{"formula": "bare NiSi(010), in the setting Pnma, whose b is the shortest axis", "case": "Cl atom (in CH3AlCl; bonded to Al, and to Ni of the surface) of reacted AlMe2Cl (split into CH3AlCl (on Ni and Si) and CH3 (on Si)), coverage 0.89 per nm²", "xc": "r²SCAN+rVV10", "remark": "the thin slab distorts; the surface is metastable, as it has a lower form; other products may be lower", "r(Cl-Al) [angstrom]": 2.21, "Cl–Ni bond length to the surface [angstrom]": 2.43, "Δz above the uppermost heavy atom of the adsorbate-free surface [angstrom]": 2.5}
{"formula": "single Ru adatom on a 1-ML pseudomorphic Zn overlayer on Cu(100)", "xc": "r²SCAN+rVV10", "remark": "the adatom is metastable, as it's lower once it enters or rearranges the surface; the adatom is partly embedded, or the surface buckles under it; functionals disagree on its spin; the added element's arrangement is assumed", "d(ad–Zn), shortest, most stable site [angstrom]": 2.46, "height h at the preferred adsorption site, above the top atom of the clean surface [angstrom]": 1.63, "atoms-in-molecules (AIM) charge at the lowest-energy site [e]": -0.28, "abs(m_s) of the adatom from Hirshfeld partitioning, lowest-energy adsorption site [μ_B]": 1.73}
{"formula": "low quartz (SiO2)", "case": "As_Si-H_i associate, M_tot = 0 μ_B at q = +2, M_tot = 1 μ_B at q = +1", "xc": "HISS", "remark": "it has rearranged away from the named sites; one charge is never the lowest (negative U); the pair isn't bound at some charges; one vibration describes it poorly; such barriers missed their lab check, and real ones can be far lower", "classical electron-capture energy barrier from the crossing of the configuration-coordinate curves, initial charge +2 [eV]": 1.89, "Marcus activation energy for electron capture by the defect in charge state +2 [eV]": 0.18, "classical h⁺ capture barrier (CCD curve crossing, q_initial = +1) [eV]": 0.00, "Marcus barrier for valence-band hole capture by the +1 charge state [eV]": 0.00}
{"formula": "WCl5 adsorbed on a free monolayer of MoS2", "case": "coverage 0.72 per nm², intact", "xc": "r²SCAN+rVV10", "remark": "not checked against measurements", "E_ad (negative values indicate attraction to the surface) [eV]": -0.47}
{"formula": "hydrogenated amorphous silicon, with 10% H (modelled as H12Si108)", "case": "reaction Si-Si + NH3 → Si-NH2 + H-Si of one molecule with one Si-Si bond, at one 2.49 Å bond picked for a low transition state, with the attacked Si bonded to 4 Si, and the leaving Si to 4 Si at angles of 82°, 111° and 132° to the bond, at the transition state", "xc": "r²SCAN+rVV10", "remark": "a learned potential made the glass; the highest of 2 saddles", "Bader charge on the attacked Si atom [e]": 0.60, "net Bader charge on the departing Si [e]": 0.26, "q_Bader(N of the molecule) [e]": -1.51, "Bader charge of the transferred hydrogen [e]": -0.17}
{"formula": "bare W(110) slab", "case": "tetrakis(dimethylamido)hafnium adsorbed on a full inhibitor layer of ethanol (bound by EtOH → C2H5O* + ½ H2; 6.7 per nm²), less one molecule per cell,, surface cell area 1.48 nm², p = 10 Pa", "xc": "transition-state theory on r²SCAN+rVV10", "remark": "not checked against measurements; the reference layer relaxed to a lower form; with estimated vibrations", "log10(θ) at adsorption-desorption equilibrium for the intact molecule, 250 °C, reactions ignored": -9.2}
{"formula": "bixbyite In2O3", "sg": "No. 206", "case": "O_i, ground-state structure at each charge state q", "xc": "DFT-HSE06", "remark": "not checked against measurements", "lowest eigenvalue of the elastic dipole tensor in charge state 0 (positive for lattice expansion) [eV]": 6.1, "intermediate eigenvalue of the elastic dipole tensor in charge state 0 (positive for lattice expansion) [eV]": 8.2, "highest principal component of the elastic dipole tensor, P_max (charge state 0, positive for expansion of the host) [eV]": 12.2}
{"formula": "Si-I", "case": "Al_Si-Pt_Si associate, charge 0, spin 1/2, about C1 symmetry, nucleus: Si with 4 Si at 2.34 to 2.35 Å, 6.12 Å from the atom with the most spin, mean of 2 alike", "xc": "DFT-HSE06", "remark": "the isotropic part lacks core polarization", "A_iso(²⁹Si) [MHz]": -20.6, "²⁹Si dipolar hyperfine coupling T (A∥ = a_iso + 2T) [MHz]": -4.92}
{"formula": "fluorinated bixbyite Y2O3(111) at a coverage of 9.3 F atoms nm⁻²", "case": "surface Y atom (bonded to 4 O and 2 F; 0.9 Å below the surface's top heavy atom)", "xc": "r²SCAN on r²SCAN+rVV10 geometries", "remark": "one of several forms of this termination", "Q_Bader of Y (ground state) [e]": 2.27, "q_Bader(Y) with the core hole (hole charge included) [e]": 2.60}
{"formula": "bare Mo(110) slab", "case": "Mo(CO)6 adsorbed on a full inhibitor layer of HCOOH (bound by HCOOH → CHO2* + ½ H2; 7.2 per nm²), surface cell area 1.54 nm², p = 10 Pa", "xc": "transition-state theory on optB88-vdW//r²SCAN+rVV10", "remark": "not checked against measurements; with estimated vibrations", "log10(θ) at adsorption-desorption equilibrium for the intact molecule, 250 °C, reactions ignored": -8.7}
{"formula": "amorphous InGaZnO_x (In/Ga/Zn molar ratio 4/1/1)", "case": "In atom (bonded to 6 O at 2.12 to 2.61 Å), quenched sample no. 3, free of defects", "xc": "DFT-r2SCAN", "remark": "such values missed their lab check, which had only other elements; a learned potential made the glass; the sign means little, as η is near 1", "¹¹⁵In NQCC (C_Q) [MHz]": -154, "electric-field-gradient (EFG) asymmetry η": 0.97}
{"formula": "polar Pca2₁ phase of Hf0.5Zr0.5O2 with 12.5 cat.% La and compensating vacancies on 3.12% of O sites", "case": "at zero stress, single quasirandom Hf14Zr14La4O62 supercell without domain walls, tensor axes: 1 long axis, 3 along P (P = 0 in fluorite)", "xc": "r²SCAN+rVV10", "remark": "not checked against measurements; functionals disagree widely", "piezoelectric charge coefficient (d33) [pm/V]": 4.5, "d33,f with in-plane substrate clamping, along c [pm/V]": 0.37}